AuCu4 (C2/m), neutral Au-on-Cu antisite, 30-atom cell, Au-rich
functional: vdW-DF-cx
remark: doubtful: it includes the strain energy of another functional's geometry
defect formation enthalpy ΔHf: 0.2 eV

La4Si3 (I-43d, no. 220), neutral La vacancy, 28-atom supercell, La-rich conditions
functional: DFT (PBEsol)
defect formation enthalpy ΔHf: 3.4 eV

Y2Rh3Cu (R-3m, no. 166), neutral Y vacancy, 24-atom supercell, elemental reference states
functional: DFT (PBEsol)
defect formation enthalpy ΔHf: 2.4 eV

Ta3W2Mo (Cmmm, no. 65), neutral Ta-on-W antisite defect (site 2 of 3), 36-atom supercell, elemental reference states
functional: DFT (PBEsol)
defect formation enthalpy ΔHf: 0.3 eV

Na2AgSbBr6 (R3, no. 146), neutral Br vacancy (site 1 of 2), 40-atom supercell, elemental reference states
functional: DFT (PBEsol)
defect formation enthalpy ΔHf: 2.5 eV

Mg2SnGeN4 (Pc), neutral Ge vacancy, 32-atom cell, from the pure elements
functional: SevenNet-l3i5+D3(BJ) (machine-learned potential)
defect formation enthalpy ΔHf: 9.8 eV

BaPtBi (P-6m2, no. 187), neutral interstitial H, 24-atom supercell, elemental reference states
functional: DFT (PBEsol)
defect formation enthalpy ΔHf: -0.2 eV

BaPd2Al9 (P6/mmm, no. 191), neutral Pd vacancy, 24-atom supercell, elemental reference states
functional: DFT (PBEsol)
defect formation enthalpy ΔHf: 2.0 eV

GdFe2 (Fd-3m, no. 227), neutral Fe-on-Gd antisite defect, 24-atom supercell, Fe-rich conditions
functional: DFT (PBEsol)
defect formation enthalpy ΔHf: 1.0 eV

ScIn7N8 (C2/m), neutral Li interstitial, 32-atom cell, from the pure elements
functional: HSE06 hybrid DFT
remark: doubtful: it includes the strain energy of another functional's geometry
defect formation enthalpy ΔHf: 2.7 eV

Sn3GeSi2 (I-4m2), neutral Sn vacancy (next to 4 Si), 30-atom cell, from the pure elements
functional: SevenNet-l3i5 (machine-learned potential)
defect formation enthalpy ΔHf: 1.6 eV

Ti6Bi2As (P31m, no. 157), neutral Bi vacancy, 27-atom supercell, elemental reference states
functional: HSE06 hybrid DFT
remark: doubtful: it includes the strain energy of another functional's geometry
defect formation enthalpy ΔHf: 3.4 eV

NbMoCr4 (F-43m, no. 216), neutral Cr vacancy, 24-atom supercell, elemental reference states
functional: r2SCAN meta-GGA
defect formation enthalpy ΔHf: 2.0 eV

SrScPt2In (I-4m2, no. 119), neutral Sc vacancy, 25-atom supercell, elemental reference states
functional: PET-OMAD-S (machine-learned potential)
defect formation enthalpy ΔHf: 2.1 eV

La5AgTe8 (I-4, no. 82), neutral Ag-on-Te antisite defect (site 1 of 2), 28-atom supercell, elemental reference states
functional: rev-vdW-DF2
remark: doubtful: it includes the strain energy of another functional's geometry
defect formation enthalpy ΔHf: 2.4 eV

MoSi (P4/nmm, no. 129), neutral Mo vacancy, 32-atom supercell, Mo-rich conditions
functional: PET-MAD-S 1.6 (machine-learned potential)
defect formation enthalpy ΔHf: 2.9 eV

MoNi3 (P63/mmc), neutral Mo vacancy, 24-atom cell, Ni-rich
functional: PET-OMat-S (machine-learned potential)
defect formation enthalpy ΔHf: 0.6 eV

SrPt4ZnSb (P-1, no. 2), neutral interstitial Pt, 42-atom supercell, elemental reference states
functional: r2SCAN meta-GGA
defect formation enthalpy ΔHf: 2.3 eV

CdHgTe2 (P3m1, no. 156), neutral Te vacancy (site 2 of 6), 36-atom supercell, elemental reference states
functional: BEEF-vdW
remark: doubtful: it includes the strain energy of another functional's geometry
defect formation enthalpy ΔHf: 1.9 eV

SrCa3Pt (Pm-3m), neutral Sr vacancy, 40-atom cell, from the pure elements
functional: r2SCAN meta-GGA
defect formation enthalpy ΔHf: 0.8 eV

MgHg6Te7 (Cm, no. 8), neutral interstitial Hg, 42-atom supercell, elemental reference states
functional: HSE06 hybrid DFT
remark: doubtful: it includes the strain energy of another functional's geometry
defect formation enthalpy ΔHf: 1.5 eV

Na2NiSnO4 (P2/m), neutral Na-on-Ni antisite, 32-atom cell, from the pure elements
functional: r2SCAN meta-GGA
defect formation enthalpy ΔHf: -0.2 eV

AgIn3As2Se2 (P-4m2, no. 115), neutral As vacancy, 32-atom supercell, elemental reference states
functional: optB86b-vdW
remark: doubtful: it includes the strain energy of another functional's geometry
defect formation enthalpy ΔHf: 2.1 eV

InTeI (C2/m, no. 12), neutral In-on-Te antisite defect, 36-atom supercell, elemental reference states
functional: vdW-DF-cx
remark: doubtful: it includes the strain energy of another functional's geometry
defect formation enthalpy ΔHf: 1.7 eV

LuRhSn (P31m, no. 157), neutral Lu vacancy, 27-atom supercell, elemental reference states
functional: SevenNet-0 (machine-learned potential)
defect formation enthalpy ΔHf: 2.9 eV

In7AsSb6 (I-4m2, no. 119), neutral interstitial Sb, 28-atom supercell, elemental reference states
functional: PET-OMAD-S (machine-learned potential)
defect formation enthalpy ΔHf: 1.8 eV

MgSnAt4, neutral At vacancy (next to 1 Mg and 2 Sn) in a sheet, 36-atom supercell, elemental reference states
functional: r2SCAN+rVV10
remark: doubtful: it includes the strain energy of another functional's geometry
defect formation enthalpy ΔHf: 2.2 eV

NiCu2Zn3 (P-3m1, no. 164), neutral Cu-on-Zn antisite defect (next to 7 Cu and 1 Ni), 36-atom supercell, elemental reference states
functional: SevenNet-0 (machine-learned potential)
defect formation enthalpy ΔHf: 0.3 eV

NpCuPO (P4/nmm, no. 129), neutral Cu-on-P antisite defect, 32-atom supercell, elemental reference states
functional: r2SCAN meta-GGA
remark: doubtful: it includes the strain energy of another functional's geometry
defect formation enthalpy ΔHf: 1.6 eV

FeInGaO4 (Imma), neutral Ga-on-Fe antisite, 28-atom cell, from the pure elements
functional: HSE06 hybrid DFT
remark: doubtful: it includes the strain energy of another functional's geometry
defect formation enthalpy ΔHf: 1.1 eV

K2RuO2F4 (C2/m, no. 12), neutral interstitial H, 36-atom supercell, elemental reference states
functional: SevenNet-l3i5 (machine-learned potential)
defect formation enthalpy ΔHf: -1.7 eV

NbNi2 (P63/mmc, no. 194), neutral Nb-on-Ni antisite defect (site 1 of 2), 36-atom supercell, Ni-rich conditions
functional: DFT (PBEsol)
defect formation enthalpy ΔHf: 1.1 eV